Crystal  System  Functional  Remark  Result
the gas-phase reaction MoCl5 + Si(O)(OSiH3)2 → Mo(OSiCl(OSiH3)2)Cl4  second reactant: a molecular model of a silanone, which is an Si=O; surface modeled: silica  ωB97X-D3(BJ)  -  d(Mo-Cl) for the reacting bond of reactant 1 2.28 Å; Mayer bond order of the reacting Mo-Cl bond in the first reactant 1.13; first reactant's Hirshfeld charge on molybdenum 0.65 e
gaseous MoCl2Br2⁻  quartet, anion of: dibromodichloromolybdenum  ωB97X-D3(BJ)  -  r(Mo-Cl) (center to ligand) 2.295 Å; r(Mo-Br) (center to ligand) 2.508 Å; θ_Br-Mo-Br 142 °; angle Br-Mo-Cl 100 °; θ_Cl-Mo-Cl 115 °
protonolysis reaction MoF6(g) + HCl(g) → MoClF5(g) + HF(g)  -  ωB97X-D3(BJ)  -  r_Mo–Cl (new bond in product 1) 2.24 Å; Mayer bond order of the new Mo-Cl bond in the first product 1.19; partial atomic charge (Hirshfeld) on Mo in product 1 1.06 e; d(H–F) of the new bond in the second product 0.93 Å; Mayer bond order between the newly bonded H and F atoms in the second product 0.97
pre-reactive complex for the silylation reaction MoCl4 + Si2H6 → Mo(SiH3)Cl3 + SiH3Cl in the gas phase  triplet  ωB97X-D3(BJ)  -  Mo–Cl separation for the bond that undergoes scission in the reaction 2.25 Å; Mo-Cl Mayer bond order (bond broken by the reaction) 1.07; Si–Si distance (breaking bond) 2.33 Å; MBO(Si–Si), bond broken by the reaction 0.92; Mo–Si distance (bond formed in the reaction) 3.19 Å; Mayer bond order of the new Mo–Si bond made by the reaction 0.18
insertion MoCl4(g) + SiH2(g) → Mo(SiH2Cl)Cl3(g)  -  ωB97X-D3(BJ)  -  distance in the product between the formerly bonded Mo and Cl atoms 3.64 Å; Mo-Cl Mayer BO (cleaved bond, product) 0.05; new Mo–Si bond length in the product 2.45 Å; Mayer's bond order for the new molybdenum-silicon bond in the reaction product 1.02; new Si–Cl bond length in the product 2.06 Å; Mayer's bond order for the new silicon-chlorine bond in the reaction product 1.11
gas-phase reaction MoCl5 + Si(CH3)(OSiH3)3 → Mo(CH3)Cl4 + SiCl(OSiH3)3  second reactant: a molecular model of a methyl; surface modeled: a low-k organosilicate  ωB97X-D3(BJ)  -  d(Mo-Cl) for the reacting bond of reactant 1 2.28 Å; Mayer bond order of the reacting Mo-Cl bond in the first reactant 1.13; first reactant's Hirshfeld charge on molybdenum 0.65 e; second reactant's reacting Si–C bond length 1.84 Å; MBO(Si–C) for the reacting bond in the second reactant 1.22; Hirshfeld charge q(Si) at the reaction centre of the second reactant 0.57 e
reactant complex of the gas-phase oxidative addition MoCp(CO)(NO) + SiH2Cl2 → MoH(SiHCl2)Cp(CO)(NO)  singlet  ωB97X-D3(BJ)  -  Mo···Cl separation in the additional bonding contact between the reactants 2.42 Å; Mo–Cl Mayer BO (additional inter-reactant bond) 0.84; C···Si separation in the additional bonding contact between the reactants 2.57 Å; C–Si Mayer BO (additional inter-reactant bond) 0.18; overall charge on the first reactant's atoms by Hirshfeld (stockholder) partitioning 0.37 e
exchange reaction MoO2Cl2(g) + SiH2I2(g) → MoO2ClI(g) + SiH2ClI(g)  -  ωB97X-D3(BJ)  -  d(Mo-Cl) for the reacting bond of reactant 1 2.24 Å; Mayer bond order of the reacting Mo-Cl bond in the first reactant 1.00; first reactant's Hirshfeld charge on molybdenum 0.89 e; second reactant's reacting Si–I bond length 2.41 Å; MBO(Si–I) for the reacting bond in the second reactant 1.18; Hirshfeld charge on Si in the second reactant 0.24 e
gaseous MoCl2(NCMe)2⁺  quartet, cation of: bis(acetonitrile)dichloromolybdenum  ωB97X-D3(BJ)  -  r(Mo-Cl) (center to ligand) 2.237 Å; r(Mo-N) (center to ligand) 2.130 Å; θ_Cl-Mo-Cl 124 °; angle Cl-Mo-N 92 °; θ_N-Mo-N 171 °
gaseous MoCl2(OMe)  name: dichloro(methoxo)molybdenum  ωB97X-D3(BJ)  -  r(Mo-Cl) (center to ligand) 2.268 Å; R_Mo–O 1.841 Å; θ_Cl-Mo-Cl 123 °; minimum Cl-Mo-O angle 118 °; largest angle subtended at Mo by Cl and O 119 °
the reactant complex of the gas-phase ligand exchange MoO2Cl2 + AlH(CH3)2 → MoH(O)2Cl + Al(CH3)2Cl  singlet  ωB97X-D3(BJ)  -  Mo–Cl separation for the bond that undergoes scission in the reaction 2.24 Å; Mo-Cl Mayer bond order (bond broken by the reaction) 1.08; Al–H separation for the bond that undergoes scission in the reaction 1.69 Å; Al-H Mayer bond order (bond broken by the reaction) 0.52; Mo–H distance (bond formed in the reaction) 2.08 Å; Mayer bond order of the new Mo–H bond made by the reaction 0.40
reactant-side complex (MoOCl4 + C6H5OH → MoO(OC6H5)Cl3 + HCl, gas phase)  singlet; second reactant: a molecular model of a phenolic hydroxyl; surface modeled: an oxidised carbon mask, or a resist  ωB97X-D3(BJ)  -  Mo–Cl separation for the bond that undergoes scission in the reaction 2.30 Å; Mo-Cl Mayer bond order (bond broken by the reaction) 1.06; H–O separation for the bond that undergoes scission in the reaction 0.97 Å; H-O Mayer bond order (bond broken by the reaction) 0.93; Mo–O distance (bond formed in the reaction) 2.49 Å; Mayer bond order of the new Mo–O bond made by the reaction 0.21
first-order saddle point on the gas-phase reaction path from MoCl5 + Si(OH)(CH3)(OSiH3)2 to Mo(OSi(CH3)(OSiH3)2)Cl4 + HCl  doublet path; second reactant: a molecular model of a silanol beside a methyl; surface modeled: a low-k organosilicate  ωB97X-D3(BJ)  -  interatomic distance R(Mo-Cl) of the cleaving bond 2.62 Å; MBO(Mo–Cl) for the breaking bond 0.58; interatomic distance R(H-O) of the cleaving bond 1.28 Å; MBO(H–O) for the breaking bond 0.31; Mo-O distance (forming bond) 1.95 Å; Mayer bond order (MBO) of the Mo–O bond being formed 0.69
gaseous MoCl5I  -  PBE0-D3(BJ)  -  d_Mo-Cl (central atom-ligand bond) 2.283 Å; d_Mo-I (central atom-ligand bond) 2.654 Å; intrinsic atomic orbital partial charge on the central molybdenum 1.18 e; Bader charge of the central Mo atom 2.19 e
gaseous MoCl4(thf)2  thf: tetrahydrofuran  PBE0-D3(BJ)  -  d_Mo-Cl (central atom-ligand bond) 2.357 Å; d_Mo-O (central atom-ligand bond) 2.054 Å; intrinsic atomic orbital partial charge on the central molybdenum 1.27 e; Bader charge of the central Mo atom 2.08 e
pre-reactive complex for the protonolysis reaction MoO2Cl2 + CH3OH → MoO2(CH3O)Cl + HCl in the gas phase  singlet  ωB97X-D3(BJ)  -  Mo–Cl separation for the bond that undergoes scission in the reaction 2.30 Å; Mo-Cl Mayer bond order (bond broken by the reaction) 0.91; H–O separation for the bond that undergoes scission in the reaction 0.97 Å; H-O Mayer bond order (bond broken by the reaction) 0.94; Mo–O distance (bond formed in the reaction) 2.41 Å; Mayer bond order of the new Mo–O bond made by the reaction 0.24
MoOCl3···CH3Cl product complex formed by gas-phase abstraction from MoOCl4 by CH3  doublet  ωB97X-D3(BJ)  -  Mo–Cl separation for the bond that undergoes scission in the reaction 2.62 Å; Mo-Cl Mayer bond order (bond broken by the reaction) 0.41; C–Cl distance (bond formed in the reaction) 1.79 Å; Mayer bond order of the new C–Cl bond made by the reaction 0.91
the gas-phase ligand exchange MoH2Cp2 + AlCl3 → MoH2CpCl + AlCpCl2  -  ωB97X-D3(BJ)  -  r_Mo–Cl (new bond in product 1) 2.25 Å; Mayer bond order of the new Mo-Cl bond in the first product 0.99; partial atomic charge (Hirshfeld) on Mo in product 1 0.41 e; d(Al–C) of the new bond in the second product 2.19 Å; Mayer bond order between the newly bonded Al and C atoms in the second product 2.18; net charge on Al in the second product from Hirshfeld population analysis 0.46 e
MoO2ClI···AlClI2 product complex formed by gas-phase ligand exchange between MoO2Cl2 and AlI3  singlet  ωB97X-D3(BJ)  -  Mo–Cl separation for the bond that undergoes scission in the reaction 2.85 Å; Mo-Cl Mayer bond order (bond broken by the reaction) 0.39; Al–I separation for the bond that undergoes scission in the reaction 4.24 Å; Al-I Mayer bond order (bond broken by the reaction) 0.00; Mo–I distance (bond formed in the reaction) 2.54 Å; Mayer bond order of the new Mo–I bond made by the reaction 1.32
MoOCl4 + SiH2Cl2 → MoO(SiHCl2)Cl3 + HCl (silylation, gas phase)  -  ωB97X-D3(BJ)  -  d(Mo-Cl) for the reacting bond of reactant 1 2.27 Å; Mayer bond order of the reacting Mo-Cl bond in the first reactant 1.09; first reactant's Hirshfeld charge on molybdenum 0.82 e; second reactant's reacting H–Si bond length 1.47 Å; MBO(H–Si) for the reacting bond in the second reactant 0.94
gas-phase reaction MoOCl4 + cyclo[OSiH2OSiH2] → MoO(OSiH2OSiH2Cl)Cl3  second reactant: a molecular model of a siloxane ring of two Si; surface modeled: silica  ωB97X-D3(BJ)  the new group bends back onto the metal, which a surface may not allow  distance in the product between the formerly bonded Mo and Cl atoms 3.16 Å; Mo-Cl Mayer BO (cleaved bond, product) 0.20; new Mo–O bond length in the product 1.84 Å; Mayer's bond order for the new molybdenum-oxygen bond in the reaction product 0.98; new Si–Cl bond length in the product 2.07 Å; Mayer's bond order for the new silicon-chlorine bond in the reaction product 1.06
pre-reaction complex of the gas-phase reaction MoCl5 + Si(O)(OSiH3)2 → Mo(OSiCl(OSiH3)2)Cl4  doublet; second reactant: a molecular model of a silanone, which is an Si=O; surface modeled: silica  ωB97X-D3(BJ)  -  Mo–Cl separation for the bond that undergoes scission in the reaction 2.43 Å; Mo-Cl Mayer bond order (bond broken by the reaction) 0.73; Mo–O distance (bond formed in the reaction) 3.95 Å; Mayer bond order of the new Mo–O bond made by the reaction 0.06; Si–Cl distance (bond formed in the reaction) 2.33 Å; Mayer bond order of the new Si–Cl bond made by the reaction 0.51
gaseous MoCl4(NMe2)  name: tetrachloro(dimethylamido)molybdenum  ωB97X-D3(BJ)  -  r(Mo-Cl) (center to ligand) 2.300 Å; R_Mo–N 1.834 Å; smallest angle subtended at molybdenum by two bonded chlorine atoms 88 °; largest Cl–Mo–Cl bond angle 163 °; minimum Cl-Mo-N angle 98 °; largest angle subtended at Mo by Cl and N 101 °
gas-phase protolysis MoCp(CO)2(NO) + HCl → MoCl(CO)2(NO) + CpH  -  ωB97X-D3(BJ)  -  r_Mo–Cl (new bond in product 1) 2.31 Å; Mayer bond order of the new Mo-Cl bond in the first product 0.88; partial atomic charge (Hirshfeld) on Mo in product 1 0.47 e; d(H–C) of the new bond in the second product 1.11 Å; Mayer bond order between the newly bonded H and C atoms in the second product 0.92
gaseous MoCl2Br3⁺  singlet, cation of: tribromodichloromolybdenum  ωB97X-D3(BJ)  a ground state's spin is unsure  r(Mo-Cl) (center to ligand) 2.215 Å; shortest Mo–Br bond length (central atom to ligand) 2.271 Å; maximum Mo–Br distance (central atom to ligand) 2.358 Å; smallest angle subtended at molybdenum by two bonded bromine atoms 86 °; largest Br–Mo–Br bond angle 105 °; minimum Br-Mo-Cl angle 86 °
pre-reactive complex for the protonolysis reaction MoCl5 + HCOOH → Mo(HCOO)Cl4 + HCl in the gas phase  doublet  ωB97X-D3(BJ)  -  Mo–Cl separation for the bond that undergoes scission in the reaction 2.40 Å; Mo-Cl Mayer bond order (bond broken by the reaction) 0.87; H–O separation for the bond that undergoes scission in the reaction 1.00 Å; H-O Mayer bond order (bond broken by the reaction) 0.85; Mo–O distance (bond formed in the reaction) 2.24 Å; Mayer bond order of the new Mo–O bond made by the reaction 0.31
exchange reaction MoF6(g) + SiCl4(g) → MoClF5(g) + SiCl3F(g)  -  ωB97X-D3(BJ)  -  r_Mo–Cl (new bond in product 1) 2.24 Å; Mayer bond order of the new Mo-Cl bond in the first product 1.19; partial atomic charge (Hirshfeld) on Mo in product 1 1.06 e; d(Si–F) of the new bond in the second product 1.58 Å; Mayer bond order between the newly bonded Si and F atoms in the second product 1.18; net charge on Si in the second product from Hirshfeld population analysis 0.42 e
the transition state of the gas-phase ligand exchange MoO2Cl2 + Al(CH3)3 → MoO2(CH3)Cl + Al(CH3)2Cl  singlet path  ωB97X-D3(BJ)  -  interatomic distance R(Mo-Cl) of the cleaving bond 2.23 Å; MBO(Mo–Cl) for the breaking bond 1.08; interatomic distance R(Al-C) of the cleaving bond 2.00 Å; MBO(Al–C) for the breaking bond 0.92; Mo-C distance (forming bond) 3.15 Å; Mayer bond order (MBO) of the Mo–C bond being formed 0.16
reactant complex of the gas-phase ligand exchange MoO2Cl2 + SiH3N(CH3)2 → MoO2(N(CH3)2)Cl + SiH3Cl  singlet  ωB97X-D3(BJ)  -  Mo–Cl separation for the bond that undergoes scission in the reaction 2.34 Å; Mo-Cl Mayer bond order (bond broken by the reaction) 0.87; Si–N separation for the bond that undergoes scission in the reaction 1.81 Å; Si-N Mayer bond order (bond broken by the reaction) 0.81; Mo–N distance (bond formed in the reaction) 2.31 Å; Mayer bond order of the new Mo–N bond made by the reaction 0.42
an intermediate of the gas-phase ligand exchange MoOCl4 + AlH(CH3)2 → MoH(O)Cl3 + Al(CH3)2Cl  singlet, with both the old and the new bonds  ωB97X-V  -  Mo–Cl separation for the bond that undergoes scission in the reaction 2.64 Å; Mo-Cl Mayer bond order (bond broken by the reaction) 0.54; Al–H separation for the bond that undergoes scission in the reaction 1.90 Å; Al-H Mayer bond order (bond broken by the reaction) 0.18; Mo–H distance (bond formed in the reaction) 1.70 Å; Mayer bond order of the new Mo–H bond made by the reaction 0.72
gaseous MoCl4  -  PBE0-D3(BJ)  -  d_Mo-Cl (central atom-ligand bond) 2.228 Å; intrinsic atomic orbital partial charge on the central molybdenum 1.14 e; Bader charge of the central Mo atom 1.87 e
the transition state of the gas-phase reaction MoCl5 + SiH(NH2)3 → MoHCl4 + SiCl(NH2)3  doublet path; second reactant: a molecular model of a hydride on nitride; surface modeled: silicon nitride  ωB97X-D3(BJ)  -  interatomic distance R(Mo-Cl) of the cleaving bond 2.47 Å; MBO(Mo–Cl) for the breaking bond 0.69; interatomic distance R(Si-H) of the cleaving bond 1.69 Å; MBO(Si–H) for the breaking bond 0.31; Mo-H distance (forming bond) 1.73 Å; Mayer bond order (MBO) of the Mo–H bond being formed 0.56